Relaxed structures from a DFT study of the reaction (O)2Zr(C5H5)(NMe2)* + H2O → (O)2Zr(C5H5)(OH)* + HNMe2 (co-reactant's ligand exchange; following O-H* + ZrCp(NMe2)3 → O-Zr(C5H5)(NMe2)2* + HNMe2 and then O-H* + O-Zr(C5H5)(NMe2)2* → (O)2Zr(C5H5)(NMe2)* + HNMe2; the grafted Zr is bonded to two O of the surface) on amorphous SiO2 with 4.1 OH per nm²

They can include metastable forms, forms that only their symmetry keeps from distorting, and reference structures, such as a clean host or a free molecule. Many lattices were held, and may come from another functional. Learned potentials proposed many of the starting structures, and made any amorphous part.

A slab (7 C, 21 H, 1 N, 60 O, 29 Si and 1 Zr atoms), relaxed in r2SCAN+rVV10 with the first 34 atoms held:
119
Lattice="12.0481 0 0 -0.1842 12.0409 0 0 0 27.5" pbc="T T F"
H 6.495 8.504 6
H 1.397 2.37 6.221
H 5.891 4.253 6.189
H 11.44 11.547 6.236
O 0.269 11.59 6.618
O 0.771 2.226 6.933
O 8.161 3.645 7.092
H 10.634 4.226 7.212
Si 6.606 3.958 7.436
Si 6.571 8.685 7.449
Si 0.771 0.764 7.654
O 7.192 10.182 7.744
H 2.94 4.14 7.884
Si 9.444 3.98 8.027
O 5.941 2.668 8.148
O 7.549 7.546 8.092
O 5.076 8.57 8.086
O 2.237 0.405 8.21
O 6.488 5.182 8.481
O 9.145 0.083 8.704
O 11.695 0.874 8.784
O 9.067 5.368 8.81
O 3.884 10.753 8.875
O 9.703 2.679 8.951
Si 7.654 6.183 8.968
Si 7.948 10.878 9
Si 3.326 0.06 9.346
Si 10.2 1.178 9.301
Si 4.285 9.267 9.312
O 8.806 9.659 9.647
O 2.968 8.441 9.835
O 6.863 11.426 10.101
O 5.329 9.28 10.562
O 2.308 11.819 10.685
Si 3.033 4.289 9.316
O 3.05 5.886 9.429
O 4.468 1.163 9.658
Si 5.363 2.511 9.663
O 4.394 3.749 9.994
O 1.825 3.551 10.106
O 7.323 6.411 10.539
Si 2.854 7.007 10.543
O 6.524 2.609 10.794
O 10.35 1.101 10.899
O 1.388 6.742 11.187
Si 9.153 9.504 11.241
O 11.74 3.291 11.479
Si 1.307 3.286 11.618
O 4.119 7.023 11.573
O 10.594 10.077 11.632
O 9.03 3.221 11.667
O 9.008 7.971 11.683
Si 7.069 11.518 11.715
Si 10.439 2.414 11.852
Si 4.967 8.384 11.909
O 7.969 0.876 12.046
Si 7.625 2.454 11.97
Si 7.687 7.077 11.961
Si 1.974 0.246 12.136
O 8.074 10.334 12.115
O 1.927 1.887 12.205
O 0.302 11.767 12.388
O 6.398 7.936 12.508
O 1.751 4.544 12.575
Si 1.157 6.072 12.65
O 5.798 11.432 12.725
O 4.012 9.234 12.893
Si 11.356 10.632 12.946
O 11.693 6.013 13.229
O 8.048 6.055 13.155
O 2.698 11.559 13.27
O 10.649 1.953 13.363
O 7.172 2.846 13.474
O 0.077 9.333 13.541
O 1.899 7.166 13.612
Si 3.322 10.225 13.974
O 10.416 11.396 14.046
H 2.651 2.325 14.448
Si 1.062 8.353 14.387
Si 5.859 11.436 14.383
Si 10.334 0.905 14.554
Si 8.396 6.522 14.688
H 7.654 8.753 14.758
O 6.18 0.901 14.935
O 8.738 1.037 14.872
Si 7.395 1.979 14.854
Si 11.449 6.05 14.87
O 8.382 8.118 14.852
O 2.241 9.386 14.871
O 7.074 10.487 14.91
O 4.498 10.768 14.937
H 7.953 10.892 14.903
O 9.86 6.038 15.131
O 0.108 7.471 15.384
C 2.558 2.398 15.523
O 0.018 4.736 15.536
H 6.44 5.94 15.613
O 7.371 5.713 15.692
O 11.247 1.379 15.771
H 2.953 4.558 15.894
H 7.388 3.941 15.952
H 2.024 0.318 16.132
O 7.393 2.977 16.107
C 2.738 3.574 16.289
C 2.239 1.341 16.411
Zr 0.296 2.954 16.464
H 9.964 3.528 16.888
C 2.508 3.254 17.644
C 2.198 1.868 17.719
C 10.157 3.553 17.975
N 11.548 3.254 18.285
H 9.868 4.56 18.308
H 9.468 2.816 18.409
H 2.548 3.944 18.475
H 1.964 1.314 18.618
C 11.823 3.282 19.697
H 0.82 3.038 19.89
H 11.618 4.274 20.126
H 11.198 2.557 20.239

A slab (5 C, 16 H, 61 O, 29 Si and 1 Zr atoms), relaxed in r2SCAN+rVV10 with the first 34 atoms held:
112
Lattice="12.0481 0 0 -0.1842 12.0409 0 0 0 27.5" pbc="T T F"
H 6.495 8.504 6
H 1.397 2.37 6.221
H 5.891 4.253 6.189
H 11.44 11.547 6.236
O 0.269 11.59 6.618
O 0.771 2.226 6.933
O 8.161 3.645 7.092
H 10.634 4.226 7.212
Si 6.606 3.958 7.436
Si 6.571 8.685 7.449
Si 0.771 0.764 7.654
O 7.192 10.182 7.744
H 2.94 4.14 7.884
Si 9.444 3.98 8.027
O 5.941 2.668 8.148
O 7.549 7.546 8.092
O 5.076 8.57 8.086
O 2.237 0.405 8.21
O 6.488 5.182 8.481
O 9.145 0.083 8.704
O 11.695 0.874 8.784
O 9.067 5.368 8.81
O 3.884 10.753 8.875
O 9.703 2.679 8.951
Si 7.654 6.183 8.968
Si 7.948 10.878 9
Si 3.326 0.06 9.346
Si 10.2 1.178 9.301
Si 4.285 9.267 9.312
O 8.806 9.659 9.647
O 2.968 8.441 9.835
O 6.863 11.426 10.101
O 5.329 9.28 10.562
O 2.308 11.819 10.685
Si 3.024 4.295 9.317
O 3.054 5.893 9.407
O 4.468 1.163 9.656
Si 5.357 2.514 9.663
O 4.384 3.749 9.991
O 1.813 3.587 10.131
O 7.338 6.414 10.543
Si 2.863 7.003 10.533
O 6.506 2.614 10.808
O 10.328 1.099 10.901
O 1.397 6.735 11.174
Si 9.175 9.495 11.239
O 11.718 3.288 11.482
Si 1.287 3.301 11.638
O 4.133 7.007 11.554
O 10.622 10.063 11.628
O 8.998 3.213 11.697
O 8.998 7.975 11.726
Si 7.077 11.499 11.707
Si 10.415 2.413 11.853
Si 4.955 8.382 11.9
Si 7.59 2.449 11.999
Si 7.663 7.08 11.978
Si 1.997 0.264 12.145
O 7.93 0.871 12.07
O 8.131 10.363 12.115
O 1.923 1.903 12.21
O 0.327 11.771 12.407
O 6.396 7.977 12.489
O 1.687 4.561 12.613
Si 1.151 6.111 12.652
O 5.81 11.319 12.698
O 3.952 9.228 12.837
Si 11.378 10.633 12.943
O 7.963 6.061 13.192
O 11.68 6.136 13.215
O 2.743 11.588 13.274
O 10.632 1.942 13.361
O 7.124 2.811 13.51
O 0.089 9.337 13.547
O 1.926 7.198 13.592
Si 3.338 10.226 13.952
O 10.424 11.395 14.05
Si 5.904 11.288 14.348
Si 1.116 8.387 14.384
Si 10.297 0.899 14.543
H 8.026 10.646 14.655
Si 11.286 6.335 14.804
Si 8.247 6.447 14.764
O 6.162 0.756 14.88
O 8.711 1.028 14.876
Si 7.314 1.883 14.854
O 9.793 6.922 14.895
O 2.258 9.428 14.874
O 7.131 10.345 14.858
O 4.549 10.647 14.925
H 7.194 8.475 15.047
O 7.24 7.55 15.339
O 0.213 7.52 15.427
O 11.451 4.909 15.532
O 8.061 5.111 15.668
O 11.165 1.443 15.784
H 7.226 3.746 15.994
O 7.135 2.78 16.175
H 8.777 4.843 16.278
H 2.558 3.558 16.392
Zr 11.409 3.247 16.647
C 1.859 3.388 17.201
H 1.702 1.166 17.267
O 9.601 3.545 17.334
H 8.792 3.009 17.352
C 1.414 2.129 17.665
H 1.316 5.459 17.822
C 1.206 4.392 17.958
C 0.476 2.35 18.701
C 0.351 3.752 18.885
H 11.986 1.586 19.246
H 11.745 4.243 19.594

A slab (5 C, 16 H, 61 O, 29 Si and 1 Zr atoms), relaxed in r2SCAN+rVV10 with the first 34 atoms held:
112
Lattice="12.0481 0 0 -0.1842 12.0409 0 0 0 27.5" pbc="T T F"
H 6.495 8.504 6
H 1.397 2.37 6.221
H 5.891 4.253 6.189
H 11.44 11.547 6.236
O 0.269 11.59 6.618
O 0.771 2.226 6.933
O 8.161 3.645 7.092
H 10.634 4.226 7.212
Si 6.606 3.958 7.436
Si 6.571 8.685 7.449
Si 0.771 0.764 7.654
O 7.192 10.182 7.744
H 2.94 4.14 7.884
Si 9.444 3.98 8.027
O 5.941 2.668 8.148
O 7.549 7.546 8.092
O 5.076 8.57 8.086
O 2.237 0.405 8.21
O 6.488 5.182 8.481
O 9.145 0.083 8.704
O 11.695 0.874 8.784
O 9.067 5.368 8.81
O 3.884 10.753 8.875
O 9.703 2.679 8.951
Si 7.654 6.183 8.968
Si 7.948 10.878 9
Si 3.326 0.06 9.346
Si 10.2 1.178 9.301
Si 4.285 9.267 9.312
O 8.806 9.659 9.647
O 2.968 8.441 9.835
O 6.863 11.426 10.101
O 5.329 9.28 10.562
O 2.308 11.819 10.685
Si 3.022 4.291 9.319
O 3.028 5.888 9.429
O 4.467 1.166 9.658
Si 5.359 2.517 9.665
O 4.39 3.756 9.988
O 1.822 3.557 10.125
O 7.338 6.408 10.544
Si 2.846 7.008 10.546
O 6.508 2.622 10.814
O 10.34 1.095 10.898
O 1.384 6.752 11.203
Si 9.165 9.497 11.239
O 11.732 3.284 11.485
Si 1.299 3.288 11.637
O 4.119 7.018 11.566
O 10.617 10.05 11.621
O 9.021 3.221 11.671
O 8.996 7.975 11.725
Si 7.077 11.512 11.71
Si 10.429 2.409 11.848
Si 4.952 8.387 11.903
O 7.955 0.878 12.045
Si 7.616 2.456 11.982
Si 7.661 7.084 11.972
Si 1.993 0.256 12.143
O 8.111 10.356 12.113
O 1.927 1.893 12.22
O 0.323 11.756 12.377
O 6.393 7.974 12.484
O 1.711 4.551 12.598
Si 1.148 6.089 12.67
O 5.809 11.394 12.717
O 3.979 9.239 12.864
Si 11.397 10.605 12.926
O 7.963 6.084 13.203
O 11.679 6.079 13.244
O 2.721 11.574 13.28
O 10.626 1.929 13.355
O 7.201 2.821 13.509
O 0.116 9.308 13.518
O 1.925 7.158 13.628
Si 3.333 10.227 13.97
O 10.469 11.36 14.047
Si 1.106 8.357 14.396
Si 5.883 11.388 14.369
Si 10.346 0.862 14.53
O 8.745 0.926 14.841
Si 8.187 6.531 14.762
O 6.183 0.856 14.924
Si 7.422 1.898 14.851
Si 11.319 6.214 14.854
O 2.261 9.401 14.882
O 7.141 10.486 14.881
O 4.533 10.719 14.931
H 7.982 10.965 14.897
O 9.773 6.613 15.016
H 7.411 8.768 14.952
O 7.417 7.84 15.252
O 0.163 7.501 15.419
O 11.634 4.812 15.565
O 7.509 5.382 15.727
O 11.22 1.397 15.759
H 7.469 3.819 15.96
O 7.489 2.845 16.146
H 2.695 3.438 16.24
H 6.937 5.788 16.388
Zr 11.564 3.151 16.706
H 1.871 1.023 17.084
C 2.058 3.244 17.094
H 8.992 3.071 17.343
C 1.625 1.974 17.537
O 9.881 3.345 17.625
H 1.582 5.295 17.829
C 1.472 4.224 17.933
C 0.767 2.164 18.647
C 0.676 3.558 18.893
H 0.251 1.387 19.195
H 0.073 4.027 19.659

A slab (5 C, 16 H, 61 O, 29 Si and 1 Zr atoms), relaxed in r2SCAN+rVV10 with the first 34 atoms held:
112
Lattice="12.0481 0 0 -0.1842 12.0409 0 0 0 27.5" pbc="T T F"
H 6.495 8.504 6
H 1.397 2.37 6.221
H 5.891 4.253 6.189
H 11.44 11.547 6.236
O 0.269 11.59 6.618
O 0.771 2.226 6.933
O 8.161 3.645 7.092
H 10.634 4.226 7.212
Si 6.606 3.958 7.436
Si 6.571 8.685 7.449
Si 0.771 0.764 7.654
O 7.192 10.182 7.744
H 2.94 4.14 7.884
Si 9.444 3.98 8.027
O 5.941 2.668 8.148
O 7.549 7.546 8.092
O 5.076 8.57 8.086
O 2.237 0.405 8.21
O 6.488 5.182 8.481
O 9.145 0.083 8.704
O 11.695 0.874 8.784
O 9.067 5.368 8.81
O 3.884 10.753 8.875
O 9.703 2.679 8.951
Si 7.654 6.183 8.968
Si 7.948 10.878 9
Si 3.326 0.06 9.346
Si 10.2 1.178 9.301
Si 4.285 9.267 9.312
O 8.806 9.659 9.647
O 2.968 8.441 9.835
O 6.863 11.426 10.101
O 5.329 9.28 10.562
O 2.308 11.819 10.685
Si 3.027 4.293 9.316
O 3.059 5.892 9.408
O 4.468 1.162 9.654
Si 5.358 2.512 9.662
O 4.386 3.746 9.993
O 1.812 3.585 10.125
O 7.338 6.406 10.547
Si 2.862 7.003 10.53
O 6.514 2.608 10.8
O 10.326 1.1 10.902
O 1.393 6.736 11.168
Si 9.172 9.494 11.239
O 11.716 3.294 11.478
Si 1.285 3.301 11.632
O 4.128 7.01 11.558
O 10.615 10.064 11.633
O 8.999 3.206 11.71
O 9.003 7.967 11.722
Si 7.07 11.488 11.715
Si 10.42 2.41 11.859
Si 4.948 8.387 11.9
Si 7.587 2.441 11.999
Si 7.661 7.088 11.971
Si 1.988 0.265 12.14
O 7.92 0.863 12.087
O 8.113 10.339 12.106
O 1.917 1.904 12.206
O 0.321 11.766 12.391
O 6.39 7.971 12.487
O 1.698 4.561 12.602
Si 1.159 6.109 12.645
O 5.802 11.3 12.704
O 3.95 9.229 12.844
Si 11.366 10.643 12.948
O 7.962 6.077 13.204
O 11.692 6.116 13.225
O 2.732 11.593 13.27
O 10.655 1.946 13.366
O 7.103 2.832 13.5
O 1.924 7.205 13.583
O 0.076 9.34 13.553
Si 3.336 10.24 13.95
O 10.436 11.416 14.054
Si 1.114 8.396 14.376
Si 5.915 11.285 14.361
Si 10.29 0.906 14.549
H 7.279 9.526 14.73
Si 7.296 1.904 14.845
Si 11.344 6.297 14.824
Si 8.277 6.433 14.757
O 6.166 0.762 14.871
O 8.729 1.142 14.91
O 9.828 6.819 14.945
O 2.256 9.434 14.87
O 7.191 10.479 14.904
O 4.53 10.673 14.929
O 7.347 7.718 15.164
O 0.228 7.519 15.43
O 11.567 4.882 15.555
O 11.181 1.435 15.791
O 7.936 5.223 15.778
H 7.083 3.774 15.988
H 7.199 7.831 16.107
O 7.055 2.811 16.161
H 8.674 4.803 16.284
H 2.557 3.154 16.707
Zr 11.39 3.224 16.66
H 8.736 3.016 17.206
O 9.527 3.581 17.193
C 1.772 3.14 17.453
H 1.35 0.966 17.681
H 1.421 5.307 17.846
C 1.144 1.986 17.973
C 1.18 4.275 18.06
C 0.151 2.403 18.889
C 0.176 3.822 18.946
H 11.529 1.757 19.44
H 11.571 4.444 19.542

A slab (5 C, 16 H, 61 O, 29 Si and 1 Zr atoms), relaxed in r2SCAN+rVV10 with the first 34 atoms held:
112
Lattice="12.0481 0 0 -0.1842 12.0409 0 0 0 27.5" pbc="T T F"
H 6.495 8.504 6
H 1.397 2.37 6.221
H 5.891 4.253 6.189
H 11.44 11.547 6.236
O 0.269 11.59 6.618
O 0.771 2.226 6.933
O 8.161 3.645 7.092
H 10.634 4.226 7.212
Si 6.606 3.958 7.436
Si 6.571 8.685 7.449
Si 0.771 0.764 7.654
O 7.192 10.182 7.744
H 2.94 4.14 7.884
Si 9.444 3.98 8.027
O 5.941 2.668 8.148
O 7.549 7.546 8.092
O 5.076 8.57 8.086
O 2.237 0.405 8.21
O 6.488 5.182 8.481
O 9.145 0.083 8.704
O 11.695 0.874 8.784
O 9.067 5.368 8.81
O 3.884 10.753 8.875
O 9.703 2.679 8.951
Si 7.654 6.183 8.968
Si 7.948 10.878 9
Si 3.326 0.06 9.346
Si 10.2 1.178 9.301
Si 4.285 9.267 9.312
O 8.806 9.659 9.647
O 2.968 8.441 9.835
O 6.863 11.426 10.101
O 5.329 9.28 10.562
O 2.308 11.819 10.685
Si 3.024 4.295 9.317
O 3.051 5.893 9.409
O 4.468 1.163 9.656
Si 5.357 2.515 9.663
O 4.385 3.749 9.991
O 1.814 3.584 10.13
O 7.338 6.414 10.543
Si 2.861 7.003 10.534
O 6.506 2.612 10.808
O 10.327 1.099 10.902
O 1.395 6.739 11.178
Si 9.175 9.495 11.238
O 11.718 3.289 11.481
Si 1.287 3.301 11.638
O 4.133 7.007 11.555
O 10.622 10.064 11.628
O 8.998 3.213 11.698
O 8.999 7.975 11.727
Si 7.077 11.499 11.706
Si 10.415 2.413 11.853
Si 4.954 8.382 11.9
Si 7.59 2.449 11.999
Si 7.663 7.081 11.977
Si 1.998 0.264 12.145
O 7.929 0.87 12.073
O 8.132 10.362 12.115
O 1.923 1.904 12.211
O 0.327 11.772 12.409
O 6.396 7.977 12.49
O 1.687 4.561 12.61
Si 1.15 6.111 12.655
O 5.81 11.317 12.696
O 3.951 9.227 12.838
Si 11.377 10.635 12.943
O 7.964 6.062 13.191
O 11.68 6.132 13.221
O 2.743 11.588 13.274
O 10.633 1.944 13.362
O 7.126 2.812 13.511
O 0.087 9.338 13.549
O 1.924 7.197 13.596
Si 3.338 10.226 13.953
O 10.421 11.397 14.049
Si 5.905 11.286 14.346
Si 1.115 8.389 14.386
Si 10.3 0.902 14.545
H 8.027 10.633 14.635
Si 11.286 6.335 14.811
Si 8.243 6.445 14.764
O 6.166 0.753 14.878
O 8.716 1.039 14.884
Si 7.314 1.884 14.854
O 9.791 6.915 14.901
O 2.258 9.429 14.876
O 7.133 10.343 14.855
O 4.55 10.646 14.925
H 7.192 8.476 15.045
O 7.238 7.552 15.337
O 0.21 7.524 15.429
O 11.455 4.913 15.546
O 8.048 5.111 15.667
O 11.176 1.441 15.782
H 7.208 3.745 15.993
O 7.12 2.78 16.174
H 8.766 4.835 16.272
H 2.446 2.344 16.581
Zr 11.397 3.246 16.655
H 2.014 4.95 17.083
C 1.771 2.747 17.325
H 8.765 3.004 17.337
O 9.579 3.532 17.314
C 1.55 4.118 17.594
H 0.858 0.913 18.201
C 0.939 1.991 18.186
C 0.572 4.212 18.612
C 0.195 2.893 18.98
H 0.167 5.128 19.021
H 11.504 2.631 19.725

A slab (5 C, 16 H, 61 O, 29 Si and 1 Zr atoms), relaxed in r2SCAN+rVV10 with the first 34 atoms held:
112
Lattice="12.0481 0 0 -0.1842 12.0409 0 0 0 27.5" pbc="T T F"
H 6.495 8.504 6
H 1.397 2.37 6.221
H 5.891 4.253 6.189
H 11.44 11.547 6.236
O 0.269 11.59 6.618
O 0.771 2.226 6.933
O 8.161 3.645 7.092
H 10.634 4.226 7.212
Si 6.606 3.958 7.436
Si 6.571 8.685 7.449
Si 0.771 0.764 7.654
O 7.192 10.182 7.744
H 2.94 4.14 7.884
Si 9.444 3.98 8.027
O 5.941 2.668 8.148
O 7.549 7.546 8.092
O 5.076 8.57 8.086
O 2.237 0.405 8.21
O 6.488 5.182 8.481
O 9.145 0.083 8.704
O 11.695 0.874 8.784
O 9.067 5.368 8.81
O 3.884 10.753 8.875
O 9.703 2.679 8.951
Si 7.654 6.183 8.968
Si 7.948 10.878 9
Si 3.326 0.06 9.346
Si 10.2 1.178 9.301
Si 4.285 9.267 9.312
O 8.806 9.659 9.647
O 2.968 8.441 9.835
O 6.863 11.426 10.101
O 5.329 9.28 10.562
O 2.308 11.819 10.685
Si 3.021 4.288 9.318
O 3.018 5.886 9.431
O 4.466 1.167 9.659
Si 5.36 2.518 9.666
O 4.389 3.756 9.989
O 1.821 3.548 10.12
O 7.339 6.406 10.545
Si 2.844 7.009 10.546
O 6.512 2.629 10.809
O 10.344 1.096 10.899
O 1.38 6.758 11.202
Si 9.161 9.499 11.242
O 11.73 3.285 11.489
Si 1.297 3.285 11.63
O 4.117 7.015 11.564
O 10.612 10.054 11.631
O 9.024 3.217 11.687
O 8.995 7.976 11.725
Si 7.073 11.512 11.71
Si 10.431 2.403 11.858
Si 4.952 8.385 11.902
O 7.954 0.879 12.03
Si 7.612 2.455 11.986
Si 7.662 7.082 11.975
Si 1.991 0.253 12.141
O 8.106 10.354 12.114
O 1.925 1.893 12.226
O 0.323 11.752 12.38
O 6.39 7.97 12.484
O 1.716 4.553 12.588
Si 1.147 6.091 12.666
O 5.804 11.394 12.715
O 3.972 9.236 12.858
Si 11.393 10.607 12.936
O 7.966 6.086 13.207
O 11.685 6.068 13.253
O 2.718 11.575 13.282
O 10.653 1.921 13.363
O 7.18 2.816 13.505
O 0.113 9.305 13.521
O 1.928 7.156 13.626
Si 3.334 10.224 13.967
O 10.479 11.363 14.066
Si 1.108 8.356 14.395
Si 5.878 11.389 14.369
Si 10.319 0.864 14.539
O 8.712 0.904 14.784
H 2.521 3.704 14.79
Si 8.196 6.531 14.768
O 6.161 0.854 14.922
Si 7.402 1.899 14.855
Si 11.321 6.219 14.862
O 2.261 9.401 14.881
O 7.132 10.48 14.881
O 4.53 10.711 14.93
H 7.972 10.961 14.889
O 9.784 6.647 15.004
H 7.391 8.755 14.954
H 2.091 1.101 15.289
O 7.402 7.829 15.255
O 0.177 7.497 15.425
O 11.612 4.818 15.59
O 11.135 1.414 15.8
C 2.339 3.263 15.761
O 7.578 5.371 15.751
C 2.112 1.894 16.024
H 7.567 3.774 16.026
O 7.486 2.804 16.161
H 6.93 5.74 16.359
Zr 11.982 3.089 16.55
C 2.259 3.963 16.992
H 2.357 5.032 17.12
C 1.884 1.742 17.413
H 1.656 0.814 17.919
C 1.985 3.022 18.012
O 11.023 3.335 18.203
H 1.852 3.245 19.061
H 11.047 3.297 19.158
